Computed values

Formula, Space group, System, Method, Remark, Result
3C-SiC (F-43m) with Te on 3.7% of the Si sites (1.8×10²¹ cm⁻³), -, "periodic array of neutral dopants, at the undoped r2SCAN lattice, site symmetry -43m, no spin-orbit coupling", TASK on r2SCAN geometries, "the same calculation in HSE06 missed its lab check; another form is close in energy, and other methods may prefer it; the Fermi level is uncertain", Fermi level position above the VBM 2.887 eV
Mo, Im-3m, "Ga on Mo's site at the 1/2⟨111⟩ edge dislocation, Burgers vector 1/2⟨111⟩, line along ⟨112⟩, glide plane (110), one defect per 7.7 Å of line", r2SCAN on PBEsol geometries, this method missed its lab check in other metals, "defect–dislocation interaction energy, with attraction counted as positive 0.78 eV"
germanium, "P6_3/mmc, No. 194", "substitutional Zr on the Ge site at the I3 (T2) (0001) stacking fault, charge 0", r2SCAN (VASP), -, relaxation volume far from the fault 5.3 Å3
amorphous Al2O3 with 7.2×10¹⁴ OH/cm², -, "reaction O-H* + Ru(EtCp)2 → O-Ru(EtCp)* + EtCpH (Ru(EtCp)2 = bis(ethylcyclopentadienyl)ruthenium) at a full inhibitor layer of acetylacetone (enol) (bound by Hacac + OH* → C5H7O2* + H2O; 3.6 per nm²), less one molecule per cell,, 1.11 nm² cell", r2SCAN+rVV10, not checked against measurements; an unconfirmed saddle; one patch of a glass that a learned potential made; the slab has a lower form, "ΔE‡ relative to the separated reactants 2.12 eV; activation barrier relative to the adsorbed state 2.88 eV; shift of the transition-state energy by the inhibitor, inhibited less uninhibited surface, each at its best site 1.25 eV"